DFT results

compound	space group	case	method	remark	result
alpha-quartz SiO2	P3221	B on Si's site next to Mg on Si's site, charge 0, C1 symmetry, local vibrational mode: the 4th highest of 4, in a phonon gap	DFT (r2SCAN)	its lab check passed, but had no case like this; may lie within the host's longitudinal optical band	harmonic frequency 886 cm-1; mode wavenumber in the harmonic approximation (defect B as B-10 rather than B-11) 892 cm-1
otherwise H-terminated Si(110)	-	band of the bend of GeH bonded to two Ge (one mode per cell) at the reacting site after the step GeH3* → GeH* + H2(g) (at two bonded surface atoms (Ge-GeH3 and Ge-H)), cell area 1.3 nm²	DFT-PBEsol	the product may have lower forms	harmonic vibrational frequency 519 cm-1